{"formula": "gas-phase reaction Ti(NEt2)(OMe)3 → Ti(NHEt)(OMe)3 + C2H4", "xc": "CCSD(T)//PBE0-D3(BJ)", "remark": "not checked against measurements", "activation enthalpy at 298 K (one step) [kJ/mol]": 275.1}
{"formula": "interstitially incorporated Cu in amorphous Ge2As3Se5", "case": "EF at midgap", "xc": "HSE06 on r²SCAN geometries", "remark": "not checked against measurements; a learned potential made the glass; the guest binds to a flaw of the glass in some cells", "most stable charge state [e]": 1}
{"formula": "the aqueous reaction H2O + Ga(OH)2(AsH2)(H2O) → AsH3 + Ga(OH)3(H2O)", "case": "undissociated molecules at 1 mol/L in pure water, no explicit solvent", "xc": "LC-ωPBE-D3(BJ)/SMD//B3LYP-D4", "remark": "checked against only a few measurements", "Gibbs energy of reaction at 25 °C [kJ/mol]": -3.9}
{"formula": "β-ZrF4 (-111) surface", "case": "reaction Zr(acac)2* + 2 F* → Zr vacancy + ZrF2(acac)2(g) at a top Zr atom (originally bonded to 6 F), in-plane supercell area: 1.80 nm2", "xc": "HSE06-D3(BJ)//r²SCAN+rVV10", "remark": "not checked against measurements", "desorption energy of the etch product [eV]": 2.46}
{"formula": "Ru vacancy on CsCl-structured RuAl(111) with Al termination", "case": "bulk-truncated surface, most stable termination", "xc": "r²SCAN + transition-state theory with r²SCAN vibrations", "remark": "this method missed its lab check on pure metals' adatoms; this ideal face wouldn't be stable in equilibrium; uses lower magnetic states in which it wasn't relaxed", "log10 of the defect's own diffusion coefficient in cm²/s at 300 °C": -20.3}
{"formula": "the gas-phase dissociative electron attachment e⁻ + MoO2I2 → MoO2I + I⁻", "xc": "r²SCAN-D4//ωB97X-D3(BJ)", "remark": "not checked against measurements", "thermochemical threshold energy at 0 K [eV]": 0.03}
{"formula": "monoclinic hafnium(IV) oxide", "case": "Ca_{Hf} defect", "xc": "r²SCAN with HSE06 band edges + a polaron self-interaction correction", "remark": "a charge may not be stable; such peaks were too low in GaN", "emission peak if radiative (electron capture at charge -1) [eV]": 3.12}
{"formula": "gas-phase reaction BMe2(NEtMe) → BMe(NEtMe) + Me", "xc": "ωB97M(2)//PBE0-D3(BJ)", "remark": "not checked against measurements", "bond dissociation enthalpy at 298 K [kJ/mol]": 431.0}
{"formula": "reaction of adsorbed N2H4 with adsorbed Cl to give adsorbed NH2NH and adsorbed HCl on Rh(111) pre-covered with 4.0 Cl atoms per nm²", "case": "periodic surface cell of 1.01 square nanometres", "xc": "harmonic transition-state theory on r²SCAN+rVV10//rev-vdW-DF2", "remark": "the same calculation in rev-vdW-DF2 missed its lab check on clean surfaces' barriers; an adsorbed state may be short-lived; the slab's lower magnetic state isn't used", "log10 of the backward rate constant in s⁻¹ (300 °C, per site at unit coverages)": 10.9}
{"formula": "layer of adsorbed N(CH3)2 on Si-terminated TiSi(210) (lattice parameters b < c < a)", "case": "periodic surface cell of 0.97 square nanometres", "xc": "rev-vdW-DF2", "work function (4.1 per nm²) [eV]": 3.55, "mean Bader charge per adsorbate (4.1 per nm²) [e]": -0.54, "work function (5.1 per nm²) [eV]": 3.34, "mean Bader charge per adsorbate (5.1 per nm²) [e]": -0.61, "work function (6.2 per nm²) [eV]": 2.96, "mean Bader charge per adsorbate (6.2 per nm²) [e]": -0.70}
{"formula": "HCl on Cl-terminated Si(111), all top-layer Si dangling bonds capped by Cl", "case": "molecular adsorption, coverage 0.87 nm⁻²", "xc": "HSE06-D3//r²SCAN+rVV10", "remark": "not checked against measurements", "adsorption energy (negative if bound) [eV]": -0.16}
{"formula": "interstitial-type O defect near the boundary of non-crystalline Al2O3 on non-crystalline InGaZnO4", "case": "depth of 2.3 Å in amorphous InGaZnO4 from interface 1, 2 O neighbor(s) in charge state +2, 2 Ga and 1 Zn neighbor(s) in charge state -2", "xc": "TASK", "remark": "one site in one model; a metastable level in HSE06; the glass itself may hold the carrier; the defect moves or rebonds away from this site; not converged with the cell's size; the same calculation in HSE06 missed its lab check", "transition level above valence band of amorphous InGaZnO4 (0/-1) [eV]": 0.70}
{"formula": "Ti monovacancy on the Si termination of C54-type TiSi2(111)", "case": "ideal cut, with a the shortest axis and c the longest", "xc": "r²SCAN + transition-state theory with r²SCAN vibrations", "remark": "this method missed its lab check on pure metals' adatoms; a lower path may exist; uses lower magnetic states in which it wasn't relaxed; another, rearranged cut of this plane is lower", "log10 of the defect's own diffusion coefficient in cm²/s at 300 °C (along [-110])": -24.6, "log10 of the surface mass-transport diffusivity δD in cm³/s at 100 °C (along [-110], stoichiometric crystal)": -60.4, "log10 of the surface mass-transport diffusivity δD in cm³/s at 300 °C (along [-110], stoichiometric crystal)": -41.6, "log10 of the surface mass-transport diffusivity δD in cm³/s at 400 °C (along [-110], stoichiometric crystal)": -36.4}
{"formula": "OH-terminated amorphous Al2O3 (7.2 OH nm⁻²)", "case": "reaction butanal → C4H7O* + H* (as an enolate), surface cell area 1.11 nm², p = 10 Pa", "xc": "transition-state theory on optB88-vdW//r²SCAN+rVV10", "remark": "r2SCAN+rVV10 missed its lab check on sticking probabilities; includes a surface proton's move; one patch of a glass that a learned potential made; the slab has a lower form; with estimated vibrations", "log10 of the rate constant of the reaction from the adsorbed state in s⁻¹ (250 °C)": 3.0}
{"formula": "CsCl-type LiHg", "sg": "Pm-3m", "case": "r2SCAN structure", "xc": "PBEsol + Boltzmann transport with a constant mean free path", "remark": "the same calculation in r2SCAN missed its lab check", "apparent carrier density from the size of the mean Hall coefficient at 295 K [×10²² cm⁻³]": 9.90, "Hall mobility at 295 K per nm of mean free path [cm²/(V s)]": 0.689}
{"formula": "molybdenum", "sg": "No. 229", "case": "interstitial carbon diffusion, path: the lowest for long-range travel", "xc": "r2SCAN meta-GGA", "remark": "the same calculation in PBEsol missed its lab check", "lowest principal value of the saddle's elastic dipole less the ground state's orientation average (positive if it expands the crystal) [eV]": -7.7, "middle principal value of the saddle's elastic dipole less the ground state's orientation average (positive if it expands the crystal) [eV]": 6.4, "highest principal value of the saddle's elastic dipole less the ground state's orientation average (positive if it expands the crystal) [eV]": 6.4}
{"formula": "Rh2 Si1(111) slab", "sg": "No. 62", "case": "outer planes as cut: Rh/Rh/Rh/Rh at depths of 0.0/0.2/0.3/0.5 Å, axes: 5.5 × 3.9 × 7.4 Å", "xc": "rev-vdW-DF2", "remark": "not checked against measurements", "work function [eV]": 4.86}
{"formula": "tetragonal (P42/nmc) HfO2 with Ba on 3.12% of the cation sites and compensating vacancies on 1.56% of the O sites", "case": "clamped to the polar phase's (001) plane at +2% biaxial strain, in its own lowest orientation, one quasi-random Hf31BaO63 cell", "xc": "HSE06 on r²SCAN+rVV10 geometries", "remark": "not checked against measurements; the tetragonal cell is distorted, and is tetragonal only on average", "highest filled level relative to the polar Pca21 film's (aligned at the anions) [eV]": -0.04, "lowest empty level relative to the polar Pca21 film's (aligned at the anions) [eV]": 0.33}
{"formula": "reaction TaI5(g) + 2 SiCl4(g) + 13/2 H2(g) → TaSi2(s) + 8 HCl(g) + 5 HI(g)", "xc": "CCSD(T) with measured sublimation enthalpies and rev-vdW-DF2's formation energy of the solid", "reaction enthalpy at 298 K [eV]": 7.32}
{"formula": "the gas-phase dissociation NMe2Pr → (CH3)2NCHCH2CH3 + H", "case": "parent molecule: N,N-dimethylpropylamine", "xc": "ωB97M-V//ωB97X-D3(BJ)", "remark": "not checked against measurements", "bond dissociation energy at 0 K [eV]": 3.87}
{"formula": "wurtzite GaN", "sg": "P63mc", "case": "Co on Ga's site, charge -1, 3 unpaired electrons, no free-carrier scattering, 1e20 defects/cm³, 300 K, relaxation-time approximation", "xc": "PBEsol (partly with r²SCAN force constants) + T-matrix and Boltzmann transport", "remark": "the same calculation in r2SCAN missed its lab check on dopants that give free carriers; the defect's scattering is probably a little low; leaves out scattering by the defect's spin or reorientation", "phonon frequency (below which 50% of the heat is carried) [THz]": 2.6, "phonon mean free path (below which 50% of the heat is carried) [nm]": 540}
{"formula": "gas-phase dissociation GeH(OMe)3⁺ → Ge(OMe)3 + H⁺", "xc": "ωB97M-V//ωB97X-D3(BJ)", "remark": "not checked against measurements", "dissociation energy at 0 K [eV]": 7.46}
{"formula": "CH3NC(CH2)NCH3* → CH3NCNCH3* + CH2* on Si-terminated CoSi2(111)", "xc": "rev-vdW-DF2", "remark": "this method missed its lab check; no saddle, as the path falls straight to the products", "energy of the proposed path's top above the adsorbed reactant [eV]": 1.21}
{"formula": "dissociative ionization of gaseous TaBr by electron impact to give Ta + Br⁺ + 2 e⁻", "xc": "PBE0-D3(BJ)//ωB97X-D3(BJ)", "remark": "not checked against measurements; includes a large, rough spin-orbit shift; a ground state's spin is unsure; an atom's spin-orbit lowering may be too small", "thermochemical threshold energy at 0 K [eV]": 15.39}